| Formula | Space group | Case | expt. | Functional | Remark | Result |
|---|---|---|---|---|---|---|
| CdSeMoO6 | - | 2D sheet, isotropic in-plane strain of +3% | - | r2SCAN | - | harmonic mean of the directional hole effective masses 2.280 m_e; E_strain 9.472 meV/atom; avg. in-plane σ_2D (tension > 0) 3.554 N/m |
| InSb3S6 | R3m | - | - | r2SCAN | - | harmonic mean of the directional hole effective masses 0.565 m_e |
| Sn2GeSiO8 | Pm | +3% biaxial strain in the (001) plane, other dimensions held | - | PBEsol | - | harmonic mean of the directional hole effective masses 1.616 m_e; E_strain 26.59 meV/atom; mean in-plane normal stress in the tension-positive convention 13.37 GPa |
| Ta2Nb2BaO11 | R-3m | - | - | PBE | doubtful | harmonic mean of the directional hole effective masses 2.245 m_e |
| BiSbSe2Te | P2/m | - | - | LDA | doubtful: the gap is so narrow that the bands may be inverted | harmonic mean of the directional hole effective masses 0.082 m_e |
| ordered Ba0.5Sr0.5HfO3 | P4/mmm | biaxially strained by +2% in the (001) plane | - | PBEsol | doubtful | harmonic mean of the directional hole effective masses 1.278 m_e |
| LaCo3B4O12 | R32 | +3% biaxial strain in the (0001) plane | - | LDA+U | - | harmonic mean of the directional hole effective masses 2.196 m_e; E_strain 21.60 meV/atom; mean in-plane normal stress in the tension-positive convention 13.05 GPa |
| ordered Sn0.5Si0.5O2 | Cmmm | - | - | PBEsol | - | harmonic mean of the directional hole effective masses 1.426 m_e |
| Al3BiAsSb | P3m1 | - | - | r2SCAN | doubtful: the gap is so narrow that the bands may be inverted | harmonic mean of the directional hole effective masses 0.130 m_e |
| fluorite TiO2 | - | - | TiO2 (anatase, I41/amd): hole mass = 0.8 m_e (298 K); TiO2 (rutile, P42/mnm): shear modulus = 111.5 GPa (polycrystal, 298 K); TiO2 (tetragonal): Young's modulus = 283 GPa | r2SCAN | - | harmonic mean of the directional hole effective masses 0.571 m_e; G_Hill 95.42 GPa; Young's modulus E in the Hill approximation 256.6 GPa; single-crystal elastic constant C11 652.3 GPa; single-crystal elastic constant C12 86.19 GPa |
| B6P5N | Cm | - | - | r2SCAN | - | harmonic mean of the directional hole effective masses 0.298 m_e |
| CdHg5S6 | P1 | - | - | PBEsol | - | harmonic mean of the directional hole effective masses 1.823 m_e |